Q: What does r²SCAN+rVV10 give for a Cl atom (bonded to Ni and 2 Al of the surface) of reacted PCl3 (split into P (on Al and Ni) and 3 × Cl (on Al and Ni)) on bare (110) face of NiAl (θ = 1.08 nm⁻²) (remark: other products may be lower)?
A: The chlorine–nickel bond distance to the surface is 2.42 Å, the closest Cl–Al contact distance to the surface is 2.45 Å, the d_max(Cl–Al) to the surface is 2.46 Å and the z − z(top heavy atom of the adsorbate-free surface) is 1.8 Å.